DFT (r2SCAN) predicts that an O atom (bonded to 1 In, 2 Ga and 1 Zn; 2.91 Å from the defect) at interstitial H (charge -1; as H on metal; nearest metals In at 1.8 Å, Zn at 2.0 Å, In at 2.2 Å, In at 2.7 Å and Zn at 2.8 Å) in InGaZnO$_{4}$ in the amorphous phase (remark: such values missed their lab check; a learned potential made the glass; usually not the lowest form at this charge) has a ¹⁷O quadrupolar coupling constant C_Q of 3.83 MHz and a quadrupole asymmetry parameter η of 0.48.